Calculated properties

compound & system & method & remark & result \\
\hline
gas-phase dissociative electron attachment e⁻ + Si(OMe)2(OiPr) → Si(OMe)2 + OiPr⁻ & - & B2GP-PLYP-D3(BJ)//ωB97X-D3(BJ) & not checked against measurements & minimum energy thermochemically required for the reaction at 0 K 1.17 eV \\
H/Si(111) at a coverage of one H on each first-layer Si & reaction Si-H* + SiH3(NiPr2) → Si-SiH3* + HNiPr2 (ligand exchange on a hydrogen-ended surface), 1.15 nm² cell & r2SCAN+rVV10 & - & ΔE_ZPE for the forward barrier from the adsorbed state 0.10 eV; zero-point correction to ETS − E(separated reactants) 0.11 eV; ZPE contribution to the adsorption energy of the intact reactant 0.01 eV; change in zero-point energy from isolated reactants to isolated products 0.06 eV \\